amorphous InGaZnO4 quenched at 270 K/ps, O atom (neighbours Zn at 1.85 Å (which has 3 O), In at 2.03 Å (4 O), In at 2.22 Å (6 O); 3.19 Å from the defect) at an O vacancy (charge +2; the missing O was bonded to 2 In and 1 Zn; nearest metals Zn at 2.0 Å, In at 2.0 Å, In at 2.6 Å, Ga at 3.1 Å and Ga at 3.2 Å) by DFT-r2SCAN (remark: not checked against measurements; a learned potential made the glass; without the cell's charged background, about 0.2 eV higher per unit of positive charge; with the core hole its sign may differ) -> initial-state O 1s binding-energy shift (relative to its element's mean in the defect-free film) 0.26 eV, initial-state O 1s binding-energy shift (relative to the same atom without the defect) 0.76 eV